First-principles data

compound & space group & method & atomic volume [Å³ per atom] \\
\hline
NaZnPSe4 & I-4 & r²SCAN+rVV10 & 27.0 \\